| Compound | Case | Functional | Remark | dTS(Rh-C), breaking bond [angstrom] | Magnitude of the TS imaginary frequency with the slab atoms held fixed [cm⁻¹] | Transition-state net Bader charge of the adsorbate [e] | ZPE difference between transition state and initial state [eV] |
|---|---|---|---|---|---|---|---|
| the reaction RhCl(CO)2* → RhCl(CO)* + CO* on Rh(211) precovered with 5.6 Cl per nm² | 1.07 nm² cell | rev-vdW-DF2 | the layer rearranges into a higher form than its reference, and a lower one may exist | 2.55 | 194 | -0.45 | -0.03 |